Calculated properties

HSE06 gives Mn on Hf's site in HfSiO4 [I41/amd] (charge 0, spin 3/2, about C2v symmetry, nucleus: O with 1 Si at 1.64 Å, 1 Mn at 2.10 Å and 1 Hf at 2.27 Å, 2.1 Å from the atom with the most spin, mean of 2 alike) a principal ¹⁷O hyperfine value (smallest in size) of -1.00 MHz, a principal ¹⁷O hyperfine value (middle in size) of -6.29 MHz, a principal ¹⁷O hyperfine value (largest in size) of -6.68 MHz and a core-polarization part of the isotropic ¹⁷O hyperfine coupling of -0.46 MHz.

HSE06 predicts that iridium substituting for titanium in antiferrodistortive STO (charge +2, spin 3/2, about C1 symmetry, nucleus: O with 1 Ir at 1.91 Å, 1 Ti at 2.08 Å and 2 Sr at 2.68 to 2.77 Å, 1.91 Å from the atom with the most spin, mean of 2 alike) (remark: some of the distortion may be the host's own) has a principal ¹⁷O hyperfine value (smallest in size) of 6.51 MHz, a principal ¹⁷O hyperfine value (middle in size) of -9.66 MHz, a principal ¹⁷O hyperfine value (largest in size) of -10.3 MHz and a core-polarization part of the isotropic ¹⁷O hyperfine coupling of 8.32 MHz.

HSE06 predicts that B on Mg's site next to N on O's site in MgO [Fm-3m] (charge -1, spin 1/2, about Cs symmetry, nucleus: O with 5 Mg at 1.97 to 2.08 Å, 2.4 Å from the atom with the most spin, mean of 2 alike) (remark: this charge is never the stable one) has a principal ¹⁷O hyperfine value (smallest in size) of -48.3 MHz, a principal ¹⁷O hyperfine value (middle in size) of -48.3 MHz, a principal ¹⁷O hyperfine value (largest in size) of -65.8 MHz and a core-polarization part of the isotropic ¹⁷O hyperfine coupling of 3.79 MHz.

HSE06 predicts that gallium substituting for germanium in rutile germania [No. 136] (charge 0, spin 1/2, about Cs symmetry, nucleus: O with 2 Ge at 1.97 to 2.00 Å and 1 Ga at 2.06 Å, with the most spin) has a principal ¹⁷O hyperfine value (smallest in size) of 67.3 MHz, a principal ¹⁷O hyperfine value (middle in size) of 68.7 MHz, a principal ¹⁷O hyperfine value (largest in size) of -301 MHz and a core-polarization part of the isotropic ¹⁷O hyperfine coupling of 105 MHz.

HSE06 predicts that N on O's site next to N on O's site in anatase TiO2 [I41/amd] (charge +1, spin 1/2, about Cs symmetry, nucleus: O with 3 Ti at 1.84 to 1.95 Å, 2.63 Å from the atom with the most spin) (remark: this charge is never the stable one) has a principal ¹⁷O hyperfine value (smallest in size) of 0.36 MHz, a principal ¹⁷O hyperfine value (middle in size) of 1.29 MHz, a principal ¹⁷O hyperfine value (largest in size) of -3.17 MHz and a core-polarization part of the isotropic ¹⁷O hyperfine coupling of 0.96 MHz.

HSE06 gives vanadium (V, which isn't a vacancy) on Sn's site in rutile SnO2 [P42/mnm] (charge 0, spin 1/2, about D2h symmetry, nucleus: O with 1 V at 1.97 Å and 2 Sn at 2.08 Å, 1.97 Å from the atom with the most spin, mean of 4 alike) a principal ¹⁷O hyperfine value (smallest in size) of 0.80 MHz, a principal ¹⁷O hyperfine value (middle in size) of 5.81 MHz, a principal ¹⁷O hyperfine value (largest in size) of 9.57 MHz and a core-polarization part of the isotropic ¹⁷O hyperfine coupling of -2.21 MHz.

HSE06 predicts that Ge on Y's site next to Ge on Y's site in cubic Y2O3 [Ia-3] (charge +1, spin 1/2, on the Y site with 6 O at a mean 2.28 Å and the Y site with 6 O at a mean 2.28 Å, about C1 symmetry, nucleus: O with 3 Y at 2.17 to 2.23 Å, 2.59 Å from the atom with the most spin) (remark: this charge is never the stable one) has a principal ¹⁷O hyperfine value (smallest in size) of -30.3 MHz, a principal ¹⁷O hyperfine value (middle in size) of -30.4 MHz, a principal ¹⁷O hyperfine value (largest in size) of -58.7 MHz and a core-polarization part of the isotropic ¹⁷O hyperfine coupling of 7.36 MHz.

HSE06 gives hafnium substituting for silicon paired with phosphorus substituting for silicon in alpha-quartz silicon dioxide (charge 0, spin 1/2, about C1 symmetry, nucleus: O with 1 P at 1.60 Å and 1 Si at 1.64 Å, 1.6 Å from the atom with the most spin) (remark: this charge is never the stable one) a principal ¹⁷O hyperfine value (smallest in size) of -37.5 MHz, a principal ¹⁷O hyperfine value (middle in size) of -37.7 MHz, a principal ¹⁷O hyperfine value (largest in size) of -54.5 MHz and a core-polarization part of the isotropic ¹⁷O hyperfine coupling of 3.45 MHz.

HSE06 gives tungsten substituting for hafnium in orthorhombic hafnia [No. 29] (charge -1, spin 3/2, about C1 symmetry, nucleus: O with 3 Hf at 2.10 to 2.23 Å and 1 W at 2.23 Å, 2.23 Å from the atom with the most spin) (remark: the electron may be partly the host's own) a principal ¹⁷O hyperfine value (smallest in size) of -1.70 MHz, a principal ¹⁷O hyperfine value (middle in size) of -4.85 MHz, a principal ¹⁷O hyperfine value (largest in size) of -6.81 MHz and a core-polarization part of the isotropic ¹⁷O hyperfine coupling of 1.03 MHz.

HSE06 gives chlorine substituting for oxygen paired with germanium substituting for aluminum in alpha-aluminum oxide [No. 167] (charge +1, spin 1/2, about C1 symmetry, nucleus: O with 3 Al at 1.86 to 1.98 Å and 1 Ge at 1.95 Å, 1.95 Å from the atom with the most spin) (remark: this charge is never the stable one) a principal ¹⁷O hyperfine value (smallest in size) of -92.7 MHz, a principal ¹⁷O hyperfine value (middle in size) of -92.8 MHz, a principal ¹⁷O hyperfine value (largest in size) of -152 MHz and a core-polarization part of the isotropic ¹⁷O hyperfine coupling of 14.9 MHz.

HSE06 predicts that aluminum substituting for zirconium paired with titanium substituting for hafnium in ordered Hf<sub>0.5</sub>Zr<sub>0.5</sub>O<sub>2</sub> [No. 7] (polar orthorhombic phase, Hf and Zr in alternate (001) planes, charge 0, spin 1/2, about C1 symmetry, nucleus: O with 1 Ti at 1.96 Å and 2 Zr at 2.03 to 2.28 Å, 2.7 Å from the atom with the most spin) (remark: a lower, rearranged state exists) has a principal ¹⁷O hyperfine value (smallest in size) of -0.10 MHz, a principal ¹⁷O hyperfine value (middle in size) of -0.21 MHz, a principal ¹⁷O hyperfine value (largest in size) of -22.3 MHz and a core-polarization part of the isotropic ¹⁷O hyperfine coupling of 6.16 MHz.

HSE06 predicts that aluminum substituting for zirconium paired with germanium substituting for zirconium in monoclinic zirconium dioxide [No. 14] (charge 0, spin 1/2, about C1 symmetry, nucleus: O with 1 Al at 1.96 Å and 2 Zr at 2.02 to 2.04 Å, 2.5 Å from the atom with the most spin) (remark: a lower, rearranged state exists) has a principal ¹⁷O hyperfine value (smallest in size) of -0.85 MHz, a principal ¹⁷O hyperfine value (middle in size) of -1.00 MHz, a principal ¹⁷O hyperfine value (largest in size) of -24.2 MHz and a core-polarization part of the isotropic ¹⁷O hyperfine coupling of 6.22 MHz.

HSE06 predicts that F on O's site next to a vacancy of O in ZrSiO4 [I41/amd] (charge -2, spin 1/2, about Cs symmetry, nucleus: O with 1 Si at 1.73 Å and 2 Zr at 2.10 to 2.23 Å, 3.89 Å from the atom with the most spin, mean of 2 alike) has a principal ¹⁷O hyperfine value (smallest in size) of -15.0 MHz, a principal ¹⁷O hyperfine value (middle in size) of -15.5 MHz, a principal ¹⁷O hyperfine value (largest in size) of -18.7 MHz and a core-polarization part of the isotropic ¹⁷O hyperfine coupling of 0.15 MHz.

HSE06 predicts that iron substituting for gallium paired with zinc substituting for gallium in monoclinic gallium(III) oxide (charge +1, spin 3/2, on the Ga site with 4 O at a mean 1.84 Å and the Ga site with 6 O at a mean 2.00 Å, about C1 symmetry, nucleus: O with 1 Fe at 1.81 Å and 2 Ga at 1.93 to 2.07 Å, 1.81 Å from the atom with the most spin) (remark: the ground state is unsure) has a principal ¹⁷O hyperfine value (smallest in size) of 8.26 MHz, a principal ¹⁷O hyperfine value (middle in size) of -8.95 MHz, a principal ¹⁷O hyperfine value (largest in size) of -21.2 MHz and a core-polarization part of the isotropic ¹⁷O hyperfine coupling of 2.28 MHz.